Calculated properties

Crystal, Symmetry, System, Method, Remark, Computed band gap [eV], measured
PtCo₃Al₄, "Im-3m, No. 229", -, r²SCAN, -, 0.0, -
Ti₃Nb₃Pt₂, "R32, No. 155", -, PBEsol+SOC, -, 0.0, -
InBrI₂, "P-1, No. 2", at a pressure of 4 GPa, PBE0, -, 2.3, -
MnRhCoSi, "F-43m, No. 216", "(001) plane strained biaxially by -3%, remaining dimensions unchanged", LDA, -, 0.0, -
TiNbCo₅Pt, "Pmm2, No. 25", -, HSEsol, -, 0.0, -
CrRh₄CoAl₂, "P4/mmm, No. 123", -, PBEsol+DMFT, -, 0.0, -
In₂AuSb, "Amm2, No. 38", -, HSE06, -, 0.0, -
C₅H₇Cl₂N₅, "Pnma, No. 62", -, sX-LDA, -, 3.6, -
CuCdHgGaS₄, "I-4, No. 82", -, LMBJ, -, 1.0, -
Ga6P4SbAs, C222, -, HSE06, -, 1.5, -
ordered AlTe₀.₅Se₀.₂₅S₀.₂₅, "R3m, No. 160", -, B1WC, -, 1.8, -
ScB₄Sb₅, "I-4, No. 82", -, MVS, -, 0.8, -
Ti3GaN2, P63/mmc, at 7.5 GPa, HSE06, -, 0.0, -
Sc₆Ru₄FeCo, "P4/mmm, No. 123", uniaxially strained by +3% along [100], HSE06, -, 0.0, -
ordered Ta₀.₅Nb₀.₅As, "Imm2, No. 44", "(001) plane strained biaxially by +2.4%, remaining dimensions unchanged", HSE06, -, 0.0, -
ordered Sn₀.₅Ge₀.₅Bi₂Te₄, "C2/m, No. 12", -, B1WC, -, 1.0, -
Ta2IrCo3Ni2, Cmmm, -, PBEsol, -, 0.0, -
As₂S₃, "P2₁/m, No. 11", -, LDA, -, 0.6, "As2S3 (monoclinic, P21/c): band gap = 2.6 eV"
CrSiO₃, "Pmma, No. 51", -, rev-vdW-DF2, not the ground state, 0.6, -
Ag₂SiS₃, "Cmc2₁, No. 36", -, DD-r²SCANH, -, 2.7, -
ordered YTe₀.₅S₀.₅, "R-3m, No. 166", -, LDA (VWN), -, 0.0, -
NaAlSe2, I4/mcm, -, HSE06, -, 3.3, -
C₄H₆O₂S₂, "P-1, No. 2", at a pressure of 6 GPa, PBEsol+D3(BJ), -, 2.3, -
Cd6STe5, P3m1, -, HSE06, -, 1.2, -